DFT results

HSEsol run on ordered AlTe0.5Se0.5, free-standing 2D crystal (remark: doubtful) finished: IP = 6.06 eV
revPBE run on NiWO4 (P2/c), (001) surface, 7.4 Å film finished: IP = 6.93 eV
r2SCAN run on Ga4GeS8 (C2/m, no. 12), (110) facet, 7.0 Å slab (remark: doubtful: the cells may differ in a second way, such as a distortion that only some of them made, so their differences needn't come from the stated change) finished: IP = 6.73 eV
HSE06@PBE run on ordered Hf0.5Zr0.5O2 (Pmmn, no. 59), (010) facet, 3.6 Å slab finished: IP = 7.27 eV
PBEsol run on wurtzite indium(III) antimonide (P63mc, no. 186), (10-10) facet, 4.0 Å slab finished: IP = 4.85 eV [measured: InSb (F-43m): ionisation energy = 4.77 eV]
PBE+D3 run on indium(III) arsenide, slab cut parallel to the (110) plane, t ≈ 9 Å, outermost As atoms replaced with Sb finished: IP = 4.41 eV
PBEsol run on magnesium silicon phosphide (Pna21, no. 33), (010) facet, 8.1 Å slab finished: IP = 5.61 eV
PBEsol run on GeSiCSn (R3m), (11-20) surface, 7.5 Å film finished: IP = 4.47 eV
PBE0@PBE run on InGaN2 (Cm), (010) surface, 8.4 Å film finished: IP = 6.57 eV
PBEsol run on indium(III) nitride, slab cut parallel to the (110) plane, t ≈ 8 Å, outermost In atoms replaced with Sc finished: IP = 3.63 eV
PBEsol run on ferroelectric orthorhombic hafnium dioxide, (100) facet, 10.4 Å slab finished: IP = 7.20 eV
HSE06 run on Bi6TeS5Se3, free-standing 2D crystal finished: IP = 6.49 eV